Calculated properties

We ran HSE06 hybrid DFT on a Sn dopant on a Zr site (SnZr) in zirconium(IV) oxide (Pca2₁) and found that its closest tin–oxygen distance, charge state 0 is 2.02 angstrom, its Δr(Sn) from the lattice site, q = 0 is 0.08 angstrom, its closest tin–oxygen distance, charge state -2 is 2.19 angstrom and its Δr(Sn) from the lattice site, q = -2 is 0.15 angstrom.